| Crystal | Space group | Case | Method | Calculated energy band gap [eV] |
|---|---|---|---|---|
| BiSbSe2 | P3m1 | - | DFT-LDA | 0.0 |
| chromium tantalum carbide CrTaC2 | R-3m | ferromagnetic (0001) planes stacked antiferromagnetically | DFT (PBEsol) | 0.0 |
| Hf5CN4 | I4/mmm | ε_[110] = -3%, uniaxial | DFT (PBEsol) | 0.0 |
| calcite-type GaBO3 | - | under biaxial strain of +1.2% in the (0001) plane | HSE06@PBE | 5.8 |
| cadmium mercury zinc sulfide CdHgZnS3 | P3m1 | - | GW (G0W0@PBE) | 0.9 |
| lanthanum indium vanadium oxide LaInV2O8 | I-4m2 | fixed LaYV2O8 cell | DFT (PBEsol) | 2.2 |
| Ge3HfF10 | Pmmm | - | AM05 | 2.6 |
| Ga2InB3Sb6 | R3 | P = 3 GPa | HSE06 hybrid DFT | 0.0 |
| LiLaW2S8 | I-4 | - | RPBE | 0.9 |
| InAlTe3 | P63/mmc | at 2 GPa | PBE+D3(BJ) | 0.0 |
| NaReS4 | I41/amd | - | r2SCAN meta-GGA | 0.6 |
| TiNF | F-43m | - | GW (G0W0@PBE) | 2.6 |